With r²SCAN+D3(BJ), we obtain for a sheet of Cu2SnCl6 (space group R3) (4 layers) (remark: doubtful) a valence band maximum below the vacuum level of 5.89 eV.
With DFT (PBEsol), we obtain for the (010) surface of Ge2Sb2SeTe4 (space group Cm) (8.9 Å film) a valence band maximum below the vacuum level of 4.60 eV.
Calculations on a (110) slab of ordered Hg₀.₅Zn₀.₅Te (space group I-42d) (slab thickness = 11.1 Å) with DFT-LDA yield a valence band maximum below the vacuum level of 5.17 eV.
With DFT (PBEsol), we obtain for a (001) surface slab of LaBiO₄ (lanthanum bismuth oxide) (approximately 10 Å thick, indexed in the ordered unit cell, with Se on the outermost O sites) a valence band maximum below the vacuum level of 5.67 eV.
With r2SCAN meta-GGA, we obtain for a (010) film of FrNa2Bi (about 8 Å thick (on the ordered crystal's own axes)) a valence band maximum below the vacuum level of 2.73 eV.
With WC, we obtain for a (11-20) slab of ordered Na₀.₅Li₀.₅O (space group P6₃/mmc) (slab thickness = 6.6 Å) a valence band maximum below the vacuum level of 3.36 eV.
Calculations on a (10-10) slab of In₂AlAs₃ (indium aluminum arsenide) (space group P6₃mc) (slab thickness = 3.6 Å) with DFT (PBEsol) yield a valence band maximum below the vacuum level of 5.14 eV.
Calculations on a (100) slab of KNa₂P (potassium sodium phosphide) (space group Pmmn) (slab thickness = 4.9 Å) with r²SCAN+rVV10 yield a valence band maximum below the vacuum level of 2.57 eV.
With DFT-LDA, we obtain for a (100) slab of Zr₂N₂O (space group I4/mmm) (slab thickness = 10.0 Å) a valence band maximum below the vacuum level of 4.99 eV.
With HSE06 hybrid DFT, we obtain for a (001) slab of BaSnF₆ (barium hexafluorostannate) (space group Fm-3m) (slab thickness = 13.6 Å) a valence band maximum below the vacuum level of 10.36 eV.
With DFT-LDA, we obtain for a (100) slab of ordered PbSnSe₀.₅Te₁.₅ (space group C2/m) (slab thickness = 14.5 Å) a valence band maximum below the vacuum level of 5.07 eV.
With r2SCAN meta-GGA, we obtain for a (010) slab of ordered Zr₀.₇₅Ti₀.₂₅O₂ (space group Cmmm) (slab thickness = 10.2 Å) a valence band maximum below the vacuum level of 7.04 eV.
Calculations on Cl replacing I in a sheet of ZrS₂I₂ (site fraction 1/12) with HSE06 hybrid DFT yield a valence band maximum below the vacuum level of 6.74 eV.
With vdW-DF3-opt2, we obtain for a (100) slab of BeCd₃Te₄ (beryllium cadmium telluride) (space group I-42m) (slab thickness = 15.7 Å) a valence band maximum below the vacuum level of 5.58 eV.
Calculations on a (010) slab of Ga₅NPAs₃ (space group Cm) (slab thickness = 7.6 Å) with SG4 yield a valence band maximum below the vacuum level of 5.05 eV.
With r²SCAN+D3(BJ), we obtain for a sheet of Sc2Se3 (space group P-3m1) (3 layers) a valence band maximum below the vacuum level of 6.60 eV.
With r2SCAN meta-GGA, we obtain for a (010) slab of Tl₃Cd₂I₇ (thallium cadmium iodide) (space group Pbam) (slab thickness = 7.4 Å) a valence band maximum below the vacuum level of 6.01 eV.
With rVV10, we obtain for a 2D form of CdI2-type calcium diiodide (number of layers: 1) a valence band maximum below the vacuum level of 6.71 eV.
Calculations on the (110) surface of ZnO (space group I4/m) (11.6 Å film) with DFT-LDA yield a valence band maximum below the vacuum level of 6.14 eV. In the lab, ZnO (P63mc) shows an ionisation energy of 7.82 eV (photoemission threshold).
With HISS+SOC, we obtain for a (100) slab of Li₂BaGeO₄ (space group I-42m) (slab thickness = 13.4 Å) a valence band maximum below the vacuum level of 7.52 eV.
With HSE06 hybrid DFT, we obtain for the (11-20) surface of InB2P2As (space group P3m1) (7.0 Å film) a valence band maximum below the vacuum level of 5.36 eV.
Calculations on a (100) slab of BeHgZn₃Te₅ (beryllium mercury zinc telluride) (space group Imm2) (slab thickness = 6.4 Å) with HSE06 hybrid DFT yield a valence band maximum below the vacuum level of 5.40 eV.
Calculations on a (010) slab of Cs₄RhO₄ (cesium rhodium oxide) (space group C2/m) (slab thickness = 9.9 Å) with DFT (PBEsol) yield a valence band maximum below the vacuum level of 3.27 eV.
With DFT (PBEsol), we obtain for a (100) surface slab of ordered Cs₀.₆Rb₀.₄I (film thickness ~8 Å, {211}-oriented with respect to the parent cubic axes, K in place of the outermost Cs) a valence band maximum below the vacuum level of 5.08 eV.